Calculated properties

When trigonal In₃PAs₂(10-10) surface (P-3m1, #164) (10.2 Å film) is calculated with r²SCAN, the surface energy is 0.70 J/m^2.